Computed values

Compound & Space group & Method & Result \\
\hline
Al$_{2}$Pt$_{3}$NiY$_{2}$ & P3m1, No. 156 & r²SCAN & free-carrier plasma energy without interband screening 4.60 eV; minimum principal-axis bare plasma energy ħω_p,min 3.72 eV; lowest volume plasmon energy E$_{p}$ 13.69 eV; plasmonic quality factor −ε$_{1}$/ε$_{2}$ at 633 nm 0.41; solar absorptance of an opaque sample 38 %; luminous transmittance T$_{lum}$ for a 10 nm thin film 36 % \\
In$_{2}$CuMg$_{2}$ & Ibam, No. 72 & r²SCAN & free-carrier plasma energy without interband screening 6.34 eV; minimum principal-axis bare plasma energy ħω_p,min 5.63 eV; lowest volume plasmon energy E$_{p}$ 11.31 eV; plasmonic quality factor −ε$_{1}$/ε$_{2}$ at 633 nm 1.7; solar absorptance of an opaque sample 15 %; luminous transmittance T$_{lum}$ for a 10 nm thin film 19 % \\
AgZr$_{4}$N$_{2}$ & Cmcm, No. 63 & r²SCAN & free-carrier plasma energy without interband screening 2.91 eV; minimum principal-axis bare plasma energy ħω_p,min 2.36 eV; lowest volume plasmon energy E$_{p}$ 15.27 eV; solar absorptance of an opaque sample 46 %; luminous transmittance T$_{lum}$ for a 10 nm thin film 27 %; hyperbolic bandwidth 0.00 eV \\
AlZn$_{2}$Ag$_{5}$Ca$_{2}$ & P4/mbm, No. 127 & r²SCAN & free-carrier plasma energy without interband screening 5.26 eV; minimum principal-axis bare plasma energy ħω_p,min 4.08 eV; lowest volume plasmon energy E$_{p}$ 9.26 eV; plasmonic quality factor −ε$_{1}$/ε$_{2}$ at 633 nm 2.1; solar absorptance of an opaque sample 18 %; luminous transmittance T$_{lum}$ for a 10 nm thin film 40 % \\
SrPd4CuIn2 & R-3m & r²SCAN & free-carrier plasma energy without interband screening 5.68 eV; minimum principal-axis bare plasma energy ħω_p,min 3.98 eV; lowest volume plasmon energy E$_{p}$ 10.45 eV; plasmonic quality factor −ε$_{1}$/ε$_{2}$ at 633 nm 0.75; solar absorptance of an opaque sample 33 %; luminous transmittance T$_{lum}$ for a 10 nm thin film 41 % \\
AuTa$_{2}$ & Fmmm, No. 69 & r²SCAN & free-carrier plasma energy without interband screening 5.82 eV; minimum principal-axis bare plasma energy ħω_p,min 4.62 eV; lowest volume plasmon energy E$_{p}$ 16.32 eV; plasmonic quality factor −ε$_{1}$/ε$_{2}$ at 633 nm 0.09; solar absorptance of an opaque sample 38 %; luminous transmittance T$_{lum}$ for a 10 nm thin film 21 % \\
SrIn2Al2 & I4/mmm & r²SCAN & free-carrier plasma energy without interband screening 4.47 eV; minimum principal-axis bare plasma energy ħω_p,min 2.43 eV; lowest volume plasmon energy E$_{p}$ 11.79 eV; solar absorptance of an opaque sample 40 %; luminous transmittance T$_{lum}$ for a 10 nm thin film 13 %; hyperbolic bandwidth 0.37 eV \\
LuCo2Ge2 & I4/mmm & r²SCAN & free-carrier plasma energy without interband screening 3.19 eV; lowest volume plasmon energy E$_{p}$ 17.55 eV; plasmonic quality factor −ε$_{1}$/ε$_{2}$ at 633 nm 0.03; solar absorptance of an opaque sample 46 %; luminous transmittance T$_{lum}$ for a 10 nm thin film 36 %; hyperbolic bandwidth 0.00 eV \\